Calculated properties

ZrAgCl$_{5}$ (#15)
functional: r²SCAN+rVV10
m*$_{e}$ (∥ layers): 0.92 m₀
electron density-of-states effective mass: 2.7 m₀
effective density of states at the conduction band edge at 300 K: 1.1e+20 per cm³
gap to the next-higher conduction band: 0.11 eV
hole eff. mass: 7.1 m₀
in-plane m$_{h}$*: 13 m₀

GaCu$_{5}$ (#12)
functional: r2SCAN meta-GGA
resistivity × MFP, worst axis: 7.84 ×10⁻¹⁶ Ω m²